At the LDA level, Ta7Mo (R-3m) shows a mean density of states in a window of roughly ±0.2 eV centred on E_F of 1.139 states/eV per atom.
At the PBEsol level, Co2ZrSi2 (I4/mmm) (under biaxial strain of -1.5% in the (100) plane) shows a mean density of states in a window of roughly ±0.2 eV centred on E_F of 0.530 states/eV per atom, a ΔE vs. the undeformed cell of 7.153 meV per atom and a mean in-plane stress σ_∥ (positive = tensile) of -5.797 GPa.
At the BLYP level, tin(II) telluride (I4_1md) shows a mean density of states in a window of roughly ±0.2 eV centred on E_F of 0.158 states/eV per atom and a mean magnitude of the group velocity on the Fermi surface of 2.892 10⁵ m/s.
At the r²SCAN level, La2Ir3NiP4 (P-4m2) (shear strain of +1.2% between the [110] and [001] directions) (remark: doubtful: the cell's symmetry or starting geometry may have kept it from a lower structure) shows a mean density of states in a window of roughly ±0.2 eV centred on E_F of 0.557 states/eV per atom and a ΔE vs. the undeformed cell of 0.665 meV per atom.
According to r2SCAN+rVV10, Hf8Pt (I4/mmm) has a mean density of states in a window of roughly ±0.2 eV centred on E_F of 1.305 states/eV per atom.
According to AM05, UPt2Si2 (P4/nmm) has a mean density of states in a window of roughly ±0.2 eV centred on E_F of 1.888 states/eV per atom, a near-E_F spin polarization of 77.88 % and a maximum atom-resolved spin moment of 1.874 μ_B. In the lab, it shows an ordered moment of 1.67 μB (for U).
At the rev-vdW-DF2 level, Co3Cu3Sn2 (Pmmm) shows a mean density of states in a window of roughly ±0.2 eV centred on E_F of 0.941 states/eV per atom, a near-E_F spin polarization of -43.46 % and a maximum atom-resolved spin moment of 0.729 μ_B.
At the HSE06 level, Hf2Cu2AlSiAs2 (P-4m2) shows a mean density of states in a window of roughly ±0.2 eV centred on E_F of 0.169 states/eV per atom.
At the HSE12s level, RuAl2 (Fm-3m) shows a mean density of states in a window of roughly ±0.2 eV centred on E_F of 0.338 states/eV per atom and a mean magnitude of the group velocity on the Fermi surface of 9.565 10⁵ m/s.
At the r²SCAN level, Hf4Ru3Co (Pmmm) shows a mean density of states in a window of roughly ±0.2 eV centred on E_F of 0.365 states/eV per atom, a near-E_F spin polarization of 48.94 % and a maximum atom-resolved spin moment of 1.414 μ_B.
At the PBEsol+SOC level, YFeC2 (Amm2) shows a mean density of states in a window of roughly ±0.2 eV centred on E_F of 0.580 states/eV per atom, a maximum atom-resolved spin moment of 0.786 μ_B and a maximum absolute site-resolved orbital moment m_orb of 0.025 μ_B.
At the rMS-RPBEl level, PdNi2 (P-3m1) (under biaxial strain of +1.5% in the (0001) plane) shows a mean density of states in a window of roughly ±0.2 eV centred on E_F of 1.192 states/eV per atom, a mean magnitude of the group velocity on the Fermi surface of 3.084 10⁵ m/s, a near-E_F spin polarization of -71.77 % and a maximum atom-resolved spin moment of 0.836 μ_B.
At the HSE06 level, Pt3Cu5 (Cmmm) shows a mean density of states in a window of roughly ±0.2 eV centred on E_F of 0.354 states/eV per atom.
According to vdW-DF-C09, ScHfIn (P4/nmm) has a mean density of states in a window of roughly ±0.2 eV centred on E_F of 0.880 states/eV per atom.
According to MS2, VNi7Ge2 (I4/mmm) (at 4 GPa) has a mean density of states in a window of roughly ±0.2 eV centred on E_F of 0.442 states/eV per atom.
At the PBEsol+D3(BJ) level, Sr4GaSi3 (Pmm2) (+1% [001] uniaxial strain) shows a mean density of states in a window of roughly ±0.2 eV centred on E_F of 0.382 states/eV per atom.
According to r²SCAN, Pd6NiBi (P4/mmm) (-2% [001] uniaxial strain) has a mean density of states in a window of roughly ±0.2 eV centred on E_F of 0.988 states/eV per atom, a near-E_F spin polarization of -47.25 % and a maximum atom-resolved spin moment of 1.151 μ_B.
According to MVS, Mo3Ta5 (P4/mmm) has a mean density of states in a window of roughly ±0.2 eV centred on E_F of 0.885 states/eV per atom.
At the r²SCAN level, TaRu2Al6 (Fmmm) shows a mean density of states in a window of roughly ±0.2 eV centred on E_F of 0.744 states/eV per atom.
At the LDA (VWN) level, Eu6Pt2Au (P-31m) shows a mean density of states in a window of roughly ±0.2 eV centred on E_F of 3.027 states/eV per atom, a near-E_F spin polarization of 84.98 % and a maximum atom-resolved spin moment of 6.728 μ_B.
According to AM05, ordered SrCd1.5Zn0.5Ga2 (P-4m2) (remark: doubtful) has a mean density of states in a window of roughly ±0.2 eV centred on E_F of 0.342 states/eV per atom.
According to LDA+SOC, VHg (Pm-3m) (remark: not the ground state) has a mean density of states in a window of roughly ±0.2 eV centred on E_F of 1.389 states/eV per atom, a maximum atom-resolved spin moment of 0.821 μ_B and a maximum absolute site-resolved orbital moment m_orb of 0.066 μ_B.
At the v2-sregTM level, Cu2Al5 (I4/mmm) (under biaxial strain of -2.25% in the (100) plane) shows a mean density of states in a window of roughly ±0.2 eV centred on E_F of 0.351 states/eV per atom.
At the LDA level, LiGe2 (R-3m) (+3% [0001] uniaxial strain) shows a mean density of states in a window of roughly ±0.2 eV centred on E_F of 0.337 states/eV per atom, a mean magnitude of the group velocity on the Fermi surface of 7.644 10⁵ m/s, a ΔE vs. the undeformed cell of 2.389 meV per atom and a tension-positive uniaxial stress of 1.411 GPa.